At the r²SCAN level, Ba4PdZn3 intermetallic (space group Pmm2, #25) shows an a-axis plasma energy of 3.0 eV, a plasma frequency along the b axis of 3.0 eV and a plasma energy along the c axis of 1.4 eV. According to r²SCAN, Y2CuAuAl6 intermetallic (space group P4mm, #99) has an a-axis plasma energy of 4.7 eV and a plasma energy along the c axis of 3.4 eV. At the r²SCAN level, lanthanum palladium germanide (La3Pd4Ge4) (space group Immm, #71) shows a ħΩ_p of 3.4 eV, a Fermi-surface rms of the electron group velocity of 0.37 ×10⁶ m/s, a ħω_ln of 9.6 meV, a root-mean-square phonon energy ħω_2 weighted by electron–phonon coupling of 12 meV, an EPC constant λ × second moment of the phonon energy ⟨ω²⟩ of 120 meV² and a λ-weighted median phonon energy of 9.5 meV. At the r²SCAN level, HfB12 (space group Fm-3m) shows a ħΩ_p of 6.7 eV, a Fermi-surface rms of the electron group velocity of 1.21 ×10⁶ m/s, a Fermi-level density of states g(E_F) summed over spin of 0.09 per eV per atom, an EPC constant λ of 0.99, a transport EPC parameter of 1.23 and a λ_tr-weighted median phonon energy of 6.7 meV. At the r²SCAN level, HoCu4Ag (space group F-43m) shows a ħΩ_p of 3.5 eV, a Fermi-surface rms of the electron group velocity of 0.34 ×10⁶ m/s, a ħω_ln of 15 meV, a root-mean-square phonon energy ħω_2 weighted by electron–phonon coupling of 17 meV, an EPC constant λ × second moment of the phonon energy ⟨ω²⟩ of 92 meV² and a λ-weighted median phonon energy of 15 meV. At the r²SCAN level, Ti3SiO (space group Cmcm) shows an a-axis plasma energy of 3.2 eV, a plasma frequency along the b axis of 2.2 eV and a plasma energy along the c axis of 3.6 eV. At the GGA-PBEsol level, iron manganese silicide (Fe2MnSi) (space group Fm-3m, #225) shows a ħω_p for each spin channel of 1.9 eV, a DOS at E_F per spin channel of 0.46 per eV per atom, an electron-phonon coupling strength for carriers of either spin of 0.63 and a transport electron-phonon coupling constant for each spin channel of 0.66. At the PBEsol + spin-orbit coupling level, LaPtIn (space group P-62m) shows a ħΩ_p of 2.9 eV, a Fermi-surface rms of the electron group velocity of 0.34 ×10⁶ m/s, a Fermi-level density of states g(E_F) summed over spin of 0.67 per eV per atom, an EPC constant λ of 0.43, a transport EPC parameter of 0.46 and a λ_tr-weighted median phonon energy of 10 meV.